DFT results

crystal	symmetry	case	method	density of electronic states g(E) within roughly 0.4 eV on either side of the Fermi level [states/eV per atom]
Al4CuRu	I4/mmm, No. 139	-	r²SCAN	0.434
Nb13Rh3	Amm2, No. 38	Rh(Nb)⁰ center (site 1 of 7), simulation box of 32 atoms	GGA-PBEsol	0.826
Au2Cu4Pt	I4/mmm, No. 139	Cu(Au)⁰ center, simulation box of 28 atoms	r²SCAN	0.319
Ag3Cu2	R-3m, No. 166	-	DFT-LDA	0.289